When tetragonal MgTl<sub>2</sub>SiTe<sub>4</sub> [I-42m, tetragonal] is calculated with MVS, the hole conductivity effective mass (directional harmonic mean) is 0.483 m_0. We ran rVV10 on a two-dimensional (2D) nanosheet of tetragonal UNI [P4/nmm, tetragonal] (1-layer slab) and found that its cleavage energy is 0.37 J/m². When Ti6CoNi2Pd3 [Cmmm] is calculated with PBEsol, the electronic density of states near the Fermi level (within about 0.4 eV) is 1.200 states/eV per atom, the G<sub>VRH</sub> is 50.96 GPa, the aggregate Young's modulus Y (VRH) is 139.4 GPa, the highest Γ-point phonon frequency of the simulation cell is 268.6 1/cm, the VRH Poisson's ratio is 0.368 and the aggregate compressional wave velocity V<sub>P</sub> is 5.595 km s⁻¹. We ran PET-OMat-S (machine-learned potential) on orthorhombic intermetallic Ag<sub>7</sub>Cu [Cmmm, orthorhombic] and found that its cell volume per atom is 17.1 Å³ per atom.